Calculated properties

crystal, symmetry, theory, remark, excess enthalpy over a mechanical mixture of I-4m2 Zn5In2S8 and I-4m2 Cd5In2S8 [meV atom⁻¹]
In2Cd3Zn2S8, No. 22, r²SCAN0, doubtful: it includes the strain energy of another functional's geometry, 6.892